DFT results

Q: What does LDA give for RP-phase Sr3Hf2O7 (C2/c phase under -2% (001) epitaxial strain, Ruddlesden-Popper aristotype axes chosen so that a ≤ b) (remark: the same calculation in r2SCAN+rVV10 missed its lab check; r2SCAN+rVV10 missed a lab check of how strain shifts anatase's soft mode)?
A: The soft-mode frequency (E ∥ a) is 106 cm⁻¹, the b-axis soft-mode frequency is 106 cm⁻¹, the frequency of the soft mode polarized along c is 257 cm⁻¹, the proportion of the ionic dielectric response along a arising from the soft phonon is 0.31, the fraction of the b-axis ionic permittivity due to the soft mode is 0.31 and the relative contribution of the soft mode to the lattice dielectric constant along c is 0.38.

Q: What does GGA-PBEsol give for TiO2 (rutile) ((001) film with in-plane lattice parameters fixed to those of WO2, I-4 symmetry, ideal rutile axes ordered a ≤ b) (remark: the same calculation in r2SCAN+rVV10 missed its lab check; r2SCAN+rVV10 missed a lab check of how strain shifts anatase's soft mode; undoped rutile TiO2 comes out much too soft)?
A: The soft-mode frequency (E ∥ a) is 145 cm⁻¹, the b-axis soft-mode frequency is 145 cm⁻¹, the frequency of the soft mode polarized along c is 207 cm⁻¹, the proportion of the ionic dielectric response along a arising from the soft phonon is 0.41, the fraction of the b-axis ionic permittivity due to the soft mode is 0.41 and the relative contribution of the soft mode to the lattice dielectric constant along c is 0.28.